{"compound": "rubidium calcium magnesium arsenide Rb2CaMgAs2", "space_group": "P-4m2, No. 115", "method": "GGA-PBEsol", "remark": "doubtful", "static dielectric constant": 12.1}
{"compound": "Sc-Ru-Cu compound Sc3Ru2Cu", "space_group": "P4/mmm, No. 123", "method": "GGA-PBEsol", "calculated energy band gap [eV]": 0.00}
{"compound": "Ag2Ga2S3Se", "space_group": "C2", "method": "r²SCAN", "lowest zone-center optical phonon frequency (negative if imaginary) [cm⁻¹]": 26.22}
{"compound": "scandium oxide ScO2", "space_group": "P-1, No. 2", "system": "+1% axial strain in the [001] direction", "method": "optB88-vdW", "average DOS within approximately ±0.2 eV of the Fermi level [states/eV per atom]": 0.326}
{"compound": "B5N3P2", "space_group": "Imm2", "method": "GFN1-xTB (tight binding)", "me* [m_e]": 0.87}
{"compound": "CsBrF2", "space_group": "R-3m, No. 166", "method": "HSE", "average volume per atom [A^3/atom]": 32.2}
{"compound": "Ga5Al2SbAs6", "space_group": "R3m, No. 160", "method": "GGA-PBEsol", "Hill shear modulus [GPa]": 38.57, "modulus of elasticity (Hill average) [GPa]": 96.94, "C11 [GPa]": 123.7, "C12 [GPa]": 42.27, "C13 [GPa]": 33.00, "C33 [GPa]": 133.8}
{"compound": "layered hexagonal MgMoN2", "system": "biaxially strained by +4.5% in the (10-10) plane", "method": "r²SCAN", "calculated energy band gap [eV]": 0.86}
{"compound": "Ir2PdGe3", "space_group": "P4/mmm", "method": "HSE", "calculated energy band gap [eV]": 0.00}
{"compound": "magnesium silver chloride MgAgCl3", "space_group": "R-3, No. 148", "method": "DFT-LDA", "remark": "doubtful", "directionally averaged hole effective mass (harmonic mean) [m_e]": 1.716}
{"compound": "Pb2CdSSe2", "space_group": "Imm2, No. 44", "method": "GGA-PBEsol", "remark": "doubtful: the gap is so narrow that the bands may be inverted", "directionally averaged hole effective mass (harmonic mean) [m_e]": 0.238}
{"compound": "Ti-Ag-Al compound TiAgAl", "space_group": "P63/mmc, No. 194", "method": "vdW-DF3-opt1", "calculated energy band gap [eV]": 0.00}